DFT results

1. C2H3P [Cmc2_1], under 1.5 GPa pressure: rVV10 volume per atom 11 A^3/atom
2. GeSi3Sr2Zn4 [P-4m2]: PET-MAD-S 1.6 (machine-learned potential) arithmetic mean of the Voigt and Reuss shear moduli 34.59 GPa, Hill-averaged Young's modulus 88.03 GPa, C11 101.2 GPa, C12 44.35 GPa, C13 41.25 GPa, C33 125.6 GPa
3. AlB3N4 [Imm2]: r2SCAN (remark: doubtful) direction-averaged hole mass mh (harmonic mean) 1.134 m0
4. IrMo3V4 [P4/mmm]: LDA volume per atom 14 A^3/atom